First-principles data

Within r2SCAN meta-GGA, orthorhombic CaAuIn2 (Cmcm, no. 63) is found to have an elastic constant C11 of 114 GPa, an elastic constant C12 of 37.9 GPa, an elastic constant C13 of 57.7 GPa, an elastic constant C22 of 109 GPa, an elastic constant C23 of 35.3 GPa and an elastic constant C33 of 92.7 GPa.
Within r2SCAN meta-GGA, orthorhombic Mg6MnPt5 (Immm, no. 71) is found to have a magnetization of 0.24 T and a DOS spin polarization at E_F of -17 %.